Computed values

According to GGA-PBEsol, GaInAs<sub>2</sub> (Cm, no. 8) has a lowest zone-center optical phonon frequency (negative if imaginary) of 38.54 cm^-1. At the PBE0 level, Bi<sub>2</sub>O<sub>2</sub>Se (I4/mmm, no. 139) (shear strain of +4.5% between the [001] and [110] directions) shows a calculated energy gap of 1.83 eV. At the LDA level, PbGe7 (I-42m) shows a calculated energy gap of 0.00 eV. At the r2SCAN+rVV10 level, TiZr<sub>2</sub>C<sub>3</sub> (I4/mmm, no. 139) shows a volume of 12.1 Å3/atom. At the r²SCAN level, MgZnO2 (P-6m2) (+0.8% uniaxial strain along [1-100]) shows a volume of 11.2 Å3/atom. According to PBEsol+DMFT, Ti2ZrVGe2 (P-4m2) (-1% biaxial strain in the (001) plane) has a largest paramagnetic-state d-shell local moment at long times of 0.446 μ_B, a max. d-shell μ<sub>inst</sub> of 1.945 μ_B and a quasiparticle mass renormalisation of 1.277. At the HISS level, TiSi<sub>3</sub>O<sub>8</sub> (P-4, no. 81) shows a calculated energy gap of 7.25 eV. According to r²SCAN, InSrS<sub>2</sub>Cl (C2/m, no. 12) has a directionally averaged hole effective mass (harmonic mean) of 1.006 m_0. According to HSE12s, Ba2Au4ZnGaIn2 (C222) (+1% biaxial strain in the (001) plane) has a calculated energy gap of 0.00 eV. According to GGA-PBEsol, Mo<sub>2</sub>ScInO<sub>8</sub> (P-3m1, no. 164) (remark: doubtful) has a CBM effective mass of 1.33 m_0. According to PET-OMat-S (machine-learned potential), LiRbO (P4/nmm, no. 129) has a lowest zone-center optical phonon frequency (negative if imaginary) of 51.27 cm^-1. At the BEEF-vdW level, BiInO<sub>2</sub> (P6<sub>3</sub>/mmc, no. 194) (under biaxial strain of -3.6% in the (11-20) plane) (remark: doubtful) shows an energy relative to the unstrained structure of 29.86 meV per atom. At the GGA-PBEsol level, ScK<sub>3</sub>Cl<sub>6</sub> (R-3, no. 148) (+2.4% axial strain along [0001] at fixed cross-section) shows a lowest zone-center optical phonon frequency (negative if imaginary) of 56.99 cm^-1. At the MN15-L level, AlB2-type TaB<sub>2</sub> shows a calculated energy gap of 0.00 eV. In experiments on it, the band gap is 0 eV (metallic, no gap). According to GGA-PBEsol, Ti<sub>2</sub>ZrErP<sub>2</sub> (I4mm, no. 107) has a magnetic moment per atom of 0.45 μB per atom. According to GGA-PBEsol, IrCeSi<sub>3</sub> (I4mm, no. 107) (remark: doubtful) has a DOS near E<sub>F</sub> (about ±0.2 eV) of 1.213 states/eV per atom and a largest local magnetic moment (spin contribution) of 0.242 μ_B. According to HSE, Pt<sub>3</sub>TiZr<sub>2</sub>GeSi<sub>2</sub> (Imm2, no. 44) has a calculated lowest direct bandgap of 1.882 eV. According to HSE, Ga<sub>3</sub>AgLa<sub>2</sub> (P3m1, no. 156) has a volume of 24.1 Å3/atom. At the r²SCAN level, RbCd<sub>4</sub>P<sub>2</sub>Bi (R-3m, no. 166) shows a lowest zone-center optical phonon frequency (negative if imaginary) of 26.10 cm^-1. According to GGA-PBEsol, Cu<sub>3</sub>TlO<sub>2</sub> (P2, no. 3) has a ΔE<sub>f</sub> of -0.40 eV atom⁻¹. According to LDA, Cu<sub>3</sub>O (P6<sub>3</sub>22, no. 182) has a DOS near E<sub>F</sub> (about ±0.2 eV) of 0.160 states/eV per atom. According to r²SCAN, FrCsPb2F6 (Fm-3m) has an average high-frequency dielectric constant of 2.891, a mean long-wavelength refractive index of 1.700 and a birefringence (n<sub>e</sub> − n<sub>o</sub>) of 0.000. According to PET-OMat-S (machine-learned potential), Hg<sub>4</sub>S<sub>3</sub>Se (Cm, no. 8) has a ΔE<sub>f</sub> of -0.14 eV atom⁻¹. At the rVV10 level, PtSnZrS<sub>6</sub> (Cm, no. 8) (with the lattice vectors of ZrSnPtSe<sub>6</sub>) (remark: without LO-TO splitting) shows an ω<sub>max</sub>(Γ) of 307 cm^-1. According to r2SCAN-L, CuIrTi (I4mm, no. 107) has a volume of 14.1 Å3/atom. According to EAM (force field), MgPt5 (Cmmm) has a G<sub>H</sub> of 50.69 GPa, a VRH Young's modulus of 141.5 GPa, a Hill-averaged Poisson ratio of 0.396, a polycrystalline longitudinal sound velocity of 4.045 km s⁻¹, a polycrystalline transverse sound velocity of 1.682 km s⁻¹ and a Debye temperature from elastic constants of 227.5 K. According to optB86b-vdW, Zn<sub>2</sub>SrCs<sub>2</sub>SeS<sub>3</sub> (Cm, no. 8) (remark: doubtful: it includes the strain energy of another functional's geometry) has a ΔE<sub>f</sub> of -1.37 eV atom⁻¹. At the GGA-PBEsol level, Mg3Hf3Cu3Zn2In (Imm2) shows an incompressibility of 101 GPa. At the GAM level, Sn<sub>3</sub>HfS<sub>8</sub> (R-3m, no. 166) shows a ΔE<sub>f</sub> of -0.42 eV atom⁻¹. According to HSE, V2Ag5Au3 (Amm2) (remark: doubtful: the cell and its end members may not have kept one structure) has a mixing enthalpy with respect to I4/mmm VAu<sub>4</sub> and I4/mmm VAg<sub>4</sub> of -203.8 meV per atom. According to r²SCAN, AlLa<sub>2</sub>SrO (P4/mmm, no. 123) has a DOS near E<sub>F</sub> (about ±0.2 eV) of 0.417 states/eV per atom, a free-carrier plasma energy averaged over all directions of 3.028 eV, an unscreened plasma energy in the basal plane of 3.247 eV, a c-axis Drude plasma frequency of 2.534 eV, a bulk resistivity × MFP, directional mean of 25.99 10⁻¹⁶ Ω m² and a ρλ perpendicular to the c-axis of 22.83 10⁻¹⁶ Ω m². At the r²SCAN level, D019 SnFe<sub>3</sub> (P6<sub>3</sub>/mmc, no. 194) (under biaxial strain of +1.2% in the (0001) plane) shows a cell length a of 5.548 Å, a lattice parameter c of 4.320 Å, a calculated density of 8.255 g/cm^3, an average nearest-neighbor distance of 2.561 Å, a shortest Sn–neighbor distance in the first coordination shell of 2.779 Å and a longest Sn–neighbour distance in the first coordination sphere of 2.791 Å. Measurements on unstrained SnFe3 (Ni3Sn type, P63/mmc) find a = 5.46 Å (high-temperature phase).